Computed values

Compound & Space group & Method & Result & expt. \\
\hline
Lu$_5$ScGa$_{10}$O$_{24}$ & I$\bar{4}$c2 & r2SCAN meta-GGA & density 7.44 g/cm³; energy above competing phases 10 meV/atom; cohesive energy 5.83 eV/atom & - \\
tetragonal barium dioxide & - & r2SCAN meta-GGA & density 5.65 g/cm³; energy above competing phases -208 meV/atom; cohesive energy 4.66 eV/atom & density 5.43 g/cm³ (tetragonal) \\
Na$_4$Mg$_3$ZnH$_{12}$ & P$\bar{1}$ & r2SCAN meta-GGA & density 1.91 g/cm³; cohesive energy 2.19 eV/atom & - \\
Th$_2$Au & I4/mcm & r2SCAN meta-GGA & density 13.08 g/cm³; energy above competing phases -13 meV/atom; cohesive energy 5.56 eV/atom; states at Fermi level 1.14 per eV per atom & - \\
ScPd$_3$B & Pm$\bar{3}$m & r2SCAN+rVV10 & density 8.49 g/cm³; cohesive energy 5.30 eV/atom; states at Fermi level 0.568 per eV per atom & - \\
Sc2Rh3Pb & P4/mmm & r2SCAN+rVV10 & density 9.86 g/cm³; energy above competing phases 89 meV/atom; cohesive energy 5.54 eV/atom; states at Fermi level 0.48 per eV per atom & - \\
W$_2$O$_5$Cl$_2$ & C2/m & r2SCAN+D4 & density 5.55 g/cm³ & - \\
BaBe$_3$O$_4$H & Pmn2$_1$ & r2SCAN meta-GGA & density 4.36 g/cm³; cohesive energy 5.60 eV/atom & - \\
ilmenite CdTiO3 & R-3 & r2SCAN meta-GGA & density 5.85 g/cm³; cohesive energy 5.40 eV/atom & density 5.8 g/cm³ (ilmenite) \\
neodymium(III) phosphate & P6$_2$22 & r2SCAN meta-GGA & density 4.26 g/cm³; energy above competing phases 34 meV/atom & NdPO4 (monazite, P21/c): density 5.43 g/cm³ (natural mineral, calculated from cell) \\
magnetoplumbite-type lead hexaaluminate & - & r2SCAN meta-GGA & density 4.69 g/cm³; energy above competing phases 5 meV/atom; cohesive energy 6.30 eV/atom & density 4590 kg/m³, or 4.59 g/cm³ \\
SmPdAu$_3$ & Cm & r2SCAN meta-GGA & density 14.67 g/cm³; energy above competing phases 60 meV/atom; states at Fermi level 0.32 per eV per atom & - \\
Rh$_3$PbB$_2$ & R$\bar{3}$m & r2SCAN+rVV10 & density 10.91 g/cm³; energy above competing phases 66 meV/atom; cohesive energy 5.81 eV/atom; states at Fermi level 0.58 per eV per atom & - \\
Ti3AlC2 & P63/mmc & DFT (PBEsol) & density 4.33 g/cm³; states at Fermi level 0.30 per eV per atom & density 4.25 g/cm³ (hexagonal MAX phase, theoretical density) \\
RbZnP$_3$O$_9$ & R32 & r2SCAN meta-GGA & density 2.88 g/cm³; energy above competing phases 8 meV/atom; cohesive energy 5.02 eV/atom & - \\
PtB & Cmcm & r2SCAN meta-GGA & density 15.82 g/cm³; energy above competing phases 326 meV/atom; cohesive energy 5.82 eV/atom; states at Fermi level 0.33 per eV per atom & PtB (hexagonal, P63/mmc): density 17.25 g/cm³ (theoretical density from lattice) \\